First-principles data

hafnium zirconate (HfZrO4) (Pc), Hf-site Ga, polar orthorhombic phase, Hf and Zr in alternate (001) planes, charge +1, spin 1, about C1 symmetry, nucleus: O with 1 Hf at 2.02 Å, 1 Zr at 2.12 Å and 1 O at 2.26 Å, 2.86 Å from the atom with the most spin by PBEsol on HSE06 geometries (remark: a lower, rearranged state exists) => isotropic hyperfine interaction with the oxygen-17 nucleus -11.3 MHz, anisotropic part b of the ¹⁷O hyperfine interaction (A∥ = a_iso + 2b) -38.3 MHz, eQV_zz/h at the ¹⁷O nucleus -7.86 MHz, N↑ − N↓ in the atom's Voronoi cell 0.502 electrons
amorphous Ta2O5 with 4.7 OH per 100 Å² of surface, tricarbonyl(trimethylenemethane)ruthenium adsorbed on a full inhibitor layer of bis(dimethylamino)dimethylsilane (bound by SiMe2(NMe2)2 + H* → SiC4H12N* + C2H7N; 3.1 per nm²), less one molecule per cell,, 1.27 nm² cell, gas at 10 Pa by transition-state theory on ωB97M-V//r2SCAN+rVV10 (remark: not checked against measurements; one patch of a glass that a learned potential made; the slab has a lower form; with estimated vibrations) => log10 of the equilibrium fractional coverage by the intact molecule at 250 °C, ignoring reactions -9.1
pyridine adsorbed on α-quartz SiO2(0001) with 9.7 geminal silanols per nm², coverage 0.70 per nm², intact by r2SCAN+rVV10 => shortest donor-H-to-acceptor distance in O-H···N hydrogen bonds from the surface 1.60 Å
ruthenium monoaluminide (RuAl) (Pm-3m), crystal surface cut parallel to the (5 5 -1) plane, unreconstructed, vicinal to (110), lowest-energy edge termination in PBEsol at midway chemical potentials, whose least coordinated atom is Al with 7 neighbours, with 0.5 more Al atoms per period than the crystal and its terraces would have by RPBE on rescaled PBEsol geometries (remark: not checked against measurements) => vacuum work function 4.5 eV
bixbyite In2O3 (Ia-3), Y on In's site, charge +1, spin 1/2, on the In site with 6 O at a mean 2.19 Å, about C2 symmetry, nucleus: Y with 6 O at 2.19 to 2.30 Å, part of the defect, 3.69 Å from the atom with the most spin by HSE06 (remark: the isotropic part lacks core polarization) => ⁸⁹Y Fermi contact coupling a_iso 0.06 MHz, A_dip(⁸⁹Y) (A∥ = A_iso + 2A_dip) 0.06 MHz
interstitial H near the interface of amorphous HfO2 on monolayer MoS2, 5.4 Å into the amorphous HfO2 from interface 2, bonded to 1 O at charge +1, bonded to 3 Hf at charge -1 by TASK (remark: one site in one model; one charge is only metastable; the same calculation in HSE06 missed its lab check) => defect level (+1/-1) above the valence band edge of monolayer MoS2 2.80 eV
cyclo-C(CCH)CCCHCH adsorbed on Ir(211) by optB88-vdW//rev-vdW-DF2 (remark: the same calculation in rev-vdW-DF2 missed its lab check) => formation energy relative to CH4(g) and H2(g) 7.71 eV
Nd-doped wurtzite GaN with Nd on 4.17% of cation sites, stress-free, one quasi-random Ga46Nd2N48 cell, uniform polarization reversal through the layered hexagonal structure by HSE06 on r2SCAN+rVV10 geometries (remark: 4f levels left out) => calculated E_g (at the transition state) 2.6 eV
AlN(10-10), with one NH2 on each top Al and one H on each top N, band of the rock of NH2 bonded to Al (mixed with the wag of NH2 bonded to Al; bend of NH bonded to Al and Hf; the lower in wavenumber of 2 such; one mode per cell) at the reacting site after the step N-H* + Hf(NMe2)4 → N-Hf(NMe2)3* + HNMe2, 0.9 nm² cell by PBEsol (remark: the product may have lower forms; less sure, as it couples to atoms that were held) => harmonic frequency 641 cm-1
gas-phase dissociative ionization e⁻ + AsH(vinyl) → AsH + C2H3⁺ + 2 e⁻ by CCSD(T)//ωB97X-D3(BJ) (remark: not checked against measurements) => 0 K thermochemical threshold energy 11.56 eV
HCOOH(ads) → COOH(ads) + H(ads) on Mo(110) at an O precoverage of 10.7 nm⁻², 1.12 nm² cell by r2SCAN+rVV10//rev-vdW-DF2 (remark: not checked against measurements; the layer rearranges into a lower form than its reference; the layer has a lower arrangement that the search missed) => reaction energy with each species adsorbed separately -0.76 eV
amorphous InGaZnO4 (cooled at 3 K/ps), In atom (bonded to 6 O; 3.72 Å from the defect) at an O vacancy holding two H (charge 0; as two H on metals; the missing O was bonded to 2 In and 1 Ga; nearest metals Ga at 1.9 Å, In at 2.0 Å, In at 2.5 Å, Zn at 3.1 Å and Ga at 3.4 Å) by r2SCAN (remark: not checked against measurements; a learned potential made the glass; with the core hole its sign may differ) => initial-state chemical shift of the In 1s binding energy from its mean in the defect-free film 0.10 eV, initial-state In 1s core-level binding energy shift relative to the same atom in the defect-free structure 0.09 eV
Si–Si bond rupture on H₂O attack in aqueous medium (silicon represented by the cluster Si(SiH3)(OH)F–SiH3), 3 further explicit waters, in pure water, associative path by LC-ωPBE-D3(BJ)/SMD//B3LYP-D4 (remark: this method missed its lab check) => activation free energy at 25 °C (largest rise from the reactants or any earlier minimum) 94.9 kJ/mol, log10 of the per-bond transition state theory rate in s⁻¹ at 25 °C in pure H2O -3.8
cobalt monoaluminide (CoAl) (Pm-3m), freestanding (110) thin film (t = 1 nm), 5 atomic layers by r2SCAN on rescaled PBEsol geometries (remark: this method missed its lab check on elements' work functions) => work function 4.92 eV
wurtzite ZnO (P63mc), Sc on Zn's site, charge +1, atom: Zn with 4 O at 1.95 to 2.02 Å, 3.2 Å from the defect by r2SCAN ΔSCF (remark: such values missed their lab check, which had only other elements) => ΔE_B(Zn 2p) relative to the perfect crystal 0.52 eV, initial-state Zn 2p binding-energy shift with respect to the pristine crystal 0.55 eV, final-state term of the Zn 2p CLS (referenced to the defect-free bulk) -0.03 eV
gaseous Ni(EtCp)2, name: bis(ethylcyclopentadienyl)nickel by B2GP-PLYP-D3(BJ)//ωB97X-D3(BJ) (remark: this method's mean absolute error is over its lab check's limit; spin-contaminated) => adiabatic ionisation energy 6.10 eV
Zn-Ta codoped zincblende GaN with 33.3% and 16.7% of the cations replaced, respectively, stress-free, one quasi-random Ga24Zn16Ta8N48 cell by r2SCAN (remark: not checked against measurements) => energy above the wurtzite phase 34.8 meV per formula unit
gaseous SnBr3, name: tin tribromide by binary-encounter-Bethe (BEB) theory on Hartree-Fock orbitals with an ωB97M-V threshold (remark: not checked against measurements) => total electron ionization cross section at 10 eV 0.107 Å², total electron ionization cross section at 12 eV 0.514 Å², total electron ionization cross section at 15 eV 3.12 Å², total electron ionization cross section at 20 eV 7.23 Å², total electron ionization cross section at 30 eV 11.9 Å², total electron ionization cross section at 50 eV 15.0 Å²
thermal ALD of Ru on Ru(0001) from Ru(acac)2(CO)2, then AlH3(N(CH3)3), doses: 10 Pa for 2 s then 100 Pa for 10 s, with 5 s purges, acac: acetylacetonate by a mean-field microkinetic model on RPBE//rev-vdW-DF2 (worse than guessing on published processes) (remark: this model missed its lab check; the model has no sink for the precursor's carbon, so any that stays limits growth; the cycles deposit an excess of the co-reactant's metal, with solid RuAl2 favoured; the co-reactant alone keeps depositing its own metal) => net GPC (Ru, 200 °C) 0.00 atoms/nm²
single C-for-Pt substitution 4.0 Å under the terminating Si plane of PtSi(011), axes b < a < c, C relaxes off the site by rev-vdW-DF2 (remark: this method missed its lab check on pure metals) => substitutional incorporation energy (C supplied by gaseous CH4 minus 2 H2, displaced Pt going to crystalline Pt) 3.84 eV
wurtzite GaN (P63mc), S on N's site next to a vacancy of N, in the lowest form on its migration path by r2SCAN (remark: the pair may not be bound; a rival form or path lies close; not checked against measurements) => lowest principal elastic dipole moment at charge +2 and E_F = E_v (positive sign: defect expands the lattice) 12.7 eV, middle eigenvalue of the elastic dipole tensor, charge state +2, E_F at the valence band maximum (positive for lattice expansion) 15.2 eV, elastic dipole tensor, max. principal value (q = +2, E_F at VBM, > 0 for expansion) 18.5 eV
clean Si(111)-2×2 with adatoms, band of the antisymmetric Sn-H stretch of SnH3 bonded to Si (2 modes per cell) at the reacting site after the step SnH4(g) → SnH3* + H* (at an adatom and the nearest rest atom (bare Si and bare Si)), 1.5 nm² cell by r2SCAN+rVV10 (remark: not checked against measurements; this method's intensities are noisy on Si and Ge, and weak ones by twofold or more; the product may have lower forms) => IR intensity per cell from the dynamic dipole normal to the surface 0.0 km/mol
[1-210] symmetric tilt grain boundary with boundary plane (10-12) in hcp Ti by r2SCAN => shortest titanium-titanium distance 2.76 Å
4H-carborundum, Si-site Bi, 4H polytype, hexagonal (h) Si site, charge +1, no free-carrier scattering, averaged over directions by r2SCAN + T-matrix and Boltzmann transport (remark: this method missed its lab check on dopants that give free carriers; the defect's scattering is probably a little low) => critical defect concentration for a 10% drop in κ_L at 300 K 9.5e+17 per cm³, critical defect concentration for a 50% drop in κ_L at 300 K 3.1e+19 per cm³
clean W(110) surface, reaction AlEt3 → AlEt2* + Et* (AlEt3 = triethylaluminium) at a full inhibitor layer of (dimethylamino)trimethylsilane (bound by SiMe3(NMe2) → SiC5H14N* + ½ H2; 2.0 per nm²), less one molecule per cell,, 1.48 nm² cell by r2SCAN+rVV10 => q_Bader of the reacting Al atom at the transition state 1.94 e, q_Bader of the reacting C atom at the transition state -0.36 e
2H-tungsten(IV) sulfide (P63/mmc), S-site Sn by DD-RSH-CAM => acceptor ionization energy (0/-) 0.67 eV, E_c − ε(0/-) 0.95 eV, ε(-/2-) − E_v 1.13 eV, E_c − ε(-/2-) 0.49 eV
conversion of singlet distorted octahedral [TiCl3(OH)(H2O)2] to singlet trigonal bipyramidal [TiCl3(OH)(H2O)] in aqueous solution, balanced by liquid water by LC-ωPBE-D3(BJ)/SMD//B3LYP-D4 with no outer waters (remark: not checked against measurements) => ΔG⦵ at 25 °C 21.3 kJ/mol
Σ67 (337)[1-10] symmetric tilt grain boundary in rock-salt TaC by RPBE (remark: not checked against measurements) => interfacial energy of the grain boundary 2.197 J m⁻²
free-standing (001) slab of polar orthorhombic (Pca21) HfO2 with 6 cation layers, polar axis c, at -1.5% biaxial strain, with 1 × (OH⁻ added on the positive face and H⁺ added on the negative face) per 25 Å² cell by r2SCAN+rVV10 (remark: not checked against measurements; sensitive to the arrangement of H; the k-mesh can miss a band edge) => ionization energy I at the face with positive polarization charge 6.33 eV, ionisation energy I of the surface with negative bound charge 6.66 eV, E_vac − E_CBM at the positive polar face 2.61 eV, E_vac − E_CBM at the negative polar face 2.95 eV, calculated E_g (counting any surface states) 3.7 eV
gas-phase reaction SiH3(StBu) → SiH2 + tBuSH by transition-state theory on PBE0-D3(BJ) (remark: not checked against measurements; the saddle lies below the separated products) => log10 of the high-pressure-limit rate constant in s⁻¹ at 200 °C -13.8, log10 of the high-pressure-limit rate constant in s⁻¹ at 300 °C -8.6, log10 of the high-pressure-limit rate constant in s⁻¹ at 400 °C -5.3
the gas-phase dissociation Si2H5(NiPr2)⁺ → SiH3SiH2N(CH(CH3)2)CHCH3⁺ + CH3, parent molecule: (diisopropylamino)disilane by ωB97M-V//ωB97X-D3(BJ) (remark: not checked against measurements) => 0 K dissociation energy 0.96 eV
hydroxylated α-Al2O3(0001), with 15.3 bridging OH per nm², band of the bend of OH bonded to two Al (one mode per cell) at the reacting site after the step O-HfCl3* + H2O → O-HfCl2(OH)* + HCl (earlier: HfCl4 binds at O-H and loses Cl as HCl), 1.4 nm² cell by rev-vdW-DF2 (remark: not checked against measurements; the product may have lower forms) => IR intensity per cell from the dynamic dipole normal to the surface 14 km/mol